DFT results

Cr4Pt5Rh4 (space group #87)
functional: DFT-r2SCAN
avg. Bader vol. (Cr): 9.8 Å^3
avg. Bader vol. (Rh): 15.1 Å^3
avg. Bader vol. (Pt): 17.0 Å^3

Ag6SnZn (space group #38)
functional: DFT-r2SCAN
avg. Bader vol. (Ag): 17.8 Å^3
avg. Bader vol. (Zn): 14.5 Å^3
avg. Bader vol. (Sn): 20.4 Å^3

Ir2Se3 (space group #167)
functional: DFT-r2SCAN
avg. Bader vol. (Ir): 17.8 Å^3
avg. Bader vol. (Se): 19.9 Å^3

ScAg2Zn2 (space group Cm)
functional: DFT-r2SCAN
avg. Bader vol. (Sc): 11.5 Å^3
avg. Bader vol. (Ag): 20.0 Å^3
avg. Bader vol. (Zn): 15.9 Å^3

PaRb3S8 (space group #121)
functional: r2SCAN+rVV10
avg. Bader vol. (Rb): 28.0 Å^3
avg. Bader vol. (Pa): 18.3 Å^3
avg. Bader vol. (S): 30.8 Å^3

SbOSe (space group C2)
functional: r2SCAN+rVV10
avg. Bader vol. (Sb): 20.8 Å^3
avg. Bader vol. (O): 13.9 Å^3
avg. Bader vol. (Se): 28.9 Å^3

As3Y4 (space group #166)
functional: r2SCAN+rVV10
avg. Bader vol. (Y): 21.4 Å^3
avg. Bader vol. (As): 33.7 Å^3

Cu4LaY (space group #71)
functional: DFT-r2SCAN
avg. Bader vol. (La): 22.0 Å^3
avg. Bader vol. (Y): 16.4 Å^3
avg. Bader vol. (Cu): 19.5 Å^3

V5Ga5Al2 (space group C2/m)
functional: DFT-r2SCAN
avg. Bader vol. (V): 12.8 Å^3
avg. Bader vol. (Ga): 17.3 Å^3
avg. Bader vol. (Al): 12.5 Å^3

Ga2MnSSe3 (space group #1)
functional: DFT-r2SCAN
avg. Bader vol. (Mn): 15.2 Å^3
avg. Bader vol. (Ga): 14.1 Å^3
avg. Bader vol. (Se): 32.6 Å^3
avg. Bader vol. (S): 29.5 Å^3

TaTiW4 (space group #65)
functional: DFT-r2SCAN
avg. Bader vol. (Ti): 9.7 Å^3
avg. Bader vol. (Ta): 15.3 Å^3
avg. Bader vol. (W): 18.0 Å^3

Pd3Sc2Sn2 (space group #160)
functional: DFT-r2SCAN
avg. Bader vol. (Sc): 11.2 Å^3
avg. Bader vol. (Pd): 21.5 Å^3
avg. Bader vol. (Sn): 23.7 Å^3

GaRhSc4Zn2 (space group #166)
functional: DFT-r2SCAN
avg. Bader vol. (Sc): 11.6 Å^3
avg. Bader vol. (Rh): 28.1 Å^3
avg. Bader vol. (Zn): 21.6 Å^3
avg. Bader vol. (Ga): 26.1 Å^3

F6Fr2InRb (space group #225)
functional: DFT-r2SCAN
avg. Bader vol. (Fr): 40.5 Å^3
avg. Bader vol. (Rb): 23.8 Å^3
avg. Bader vol. (In): 11.0 Å^3
avg. Bader vol. (F): 16.8 Å^3

BiGaLu2S6 (space group #11)
functional: r2SCAN+rVV10
avg. Bader vol. (Lu): 13.6 Å^3
avg. Bader vol. (Bi): 22.6 Å^3
avg. Bader vol. (Ga): 13.0 Å^3
avg. Bader vol. (S): 29.3 Å^3

Ba3BiRu2O9 (space group P-3m1)
functional: DFT-r2SCAN
avg. Bader vol. (Ba): 22.2 Å^3
avg. Bader vol. (Bi): 15.2 Å^3
avg. Bader vol. (Ru): 10.3 Å^3
avg. Bader vol. (O): 12.7 Å^3

Ag2S (space group #63)
functional: DFT-r2SCAN
avg. Bader vol. (Ag): 20.0 Å^3
avg. Bader vol. (S): 21.1 Å^3

CaMn2Cm2Ti2O12 (space group #1)
functional: r2SCAN+U
avg. Bader vol. (Ca): 10.9 Å^3
avg. Bader vol. (Mn): 6.5 Å^3
Bader basin volume averaged over Cm sites: 15.9 Å^3
avg. Bader vol. (Ti): 6.7 Å^3
avg. Bader vol. (O): 12.2 Å^3

AlHfV (space group #63)
functional: DFT-r2SCAN
avg. Bader vol. (Hf): 17.7 Å^3
avg. Bader vol. (V): 14.9 Å^3
avg. Bader vol. (Al): 18.9 Å^3

Hf3Zn11 (space group Immm)
functional: DFT-r2SCAN
avg. Bader vol. (Hf): 15.6 Å^3
avg. Bader vol. (Zn): 15.5 Å^3

Al4Ca2CuPd3 (space group #115)
functional: DFT-r2SCAN
avg. Bader vol. (Ca): 14.0 Å^3
avg. Bader vol. (Pd): 31.9 Å^3
avg. Bader vol. (Cu): 21.6 Å^3
avg. Bader vol. (Al): 10.4 Å^3

GdSbTe3 (space group #160)
functional: r2SCAN+rVV10
avg. Bader vol. (Gd): 18.9 Å^3
avg. Bader vol. (Sb): 26.4 Å^3
avg. Bader vol. (Te): 41.1 Å^3

AgAu2Cu (space group #25)
functional: DFT-r2SCAN
avg. Bader vol. (Cu): 12.2 Å^3
avg. Bader vol. (Ag): 14.9 Å^3
avg. Bader vol. (Au): 18.7 Å^3

AgBr2Cl2Rb2 (space group #25)
functional: r2SCAN+rVV10
avg. Bader vol. (Rb): 27.4 Å^3
avg. Bader vol. (Ag): 23.4 Å^3
avg. Bader vol. (Br): 39.2 Å^3
avg. Bader vol. (Cl): 33.4 Å^3

MnNi6Pt12 (space group #148)
functional: DFT-r2SCAN
avg. Bader vol. (Mn): 9.3 Å^3
avg. Bader vol. (Ni): 10.2 Å^3
avg. Bader vol. (Pt): 16.2 Å^3

Mg2Pd2Zn (space group #71)
functional: DFT-r2SCAN
avg. Bader vol. (Mg): 6.5 Å^3
avg. Bader vol. (Pd): 27.8 Å^3
avg. Bader vol. (Zn): 16.7 Å^3

Cd3MgSe4 (space group #215)
functional: r2SCAN+rVV10
avg. Bader vol. (Mg): 6.9 Å^3
avg. Bader vol. (Cd): 22.1 Å^3
avg. Bader vol. (Se): 37.3 Å^3

C12H14N2O (space group #4)
functional: r2SCAN+rVV10
avg. Bader vol. (C): 10.0 Å^3
avg. Bader vol. (H): 6.2 Å^3
avg. Bader vol. (O): 16.8 Å^3
avg. Bader vol. (N): 13.3 Å^3

Li3Tl (space group #225)
functional: DFT-r2SCAN
avg. Bader vol. (Li): 4.1 Å^3
avg. Bader vol. (Tl): 60.9 Å^3

Co5Ni3Al18 (space group Cm)
functional: DFT-r2SCAN
avg. Bader vol. (Co): 27.6 Å^3
avg. Bader vol. (Ni): 22.9 Å^3
avg. Bader vol. (Al): 8.1 Å^3

Ni8Zn36Ga5 (space group P-43m)
functional: DFT-r2SCAN
avg. Bader vol. (Ni): 12.9 Å^3
avg. Bader vol. (Zn): 13.6 Å^3
avg. Bader vol. (Ga): 14.1 Å^3

C22H10F6 (space group #14)
functional: r2SCAN+rVV10
avg. Bader vol. (C): 9.7 Å^3
avg. Bader vol. (H): 6.5 Å^3
avg. Bader vol. (F): 15.9 Å^3